Calculated properties

Within ωB97X-D3(BJ), gaseous ScH(NHMe)2⁺ (doublet, rearranged, cation of: hydridobis(methylamido)scandium) is found to have a minimum interatomic separation between Sc and N of 1.913 Å.